Computed values

CaCdPH [R-3m, no. 166] / MACE-MPA-0+D3(BJ) (machine-learned potential) / formation energy: -0.6 eV/atom
BaIrPtO6 [P312, no. 149], -0.5% biaxial strain in the (0001) plane / MACE-MPA-0 (machine-learned potential) / energy relative to the unstrained cell: 0.430 meV/atom / mean in-plane stress, positive in tension: -0.867 GPa
InB2NSb2 [P3m1, no. 156], on the lattice of GaB2NSb2 / LDA / density of states within about 0.2 eV of the Fermi level: 0.069 states/eV per atom
Zr5Cu3 [P4/mmm, no. 123] / PET-OMAD-S (machine-learned potential) / volume: 18 Å³/atom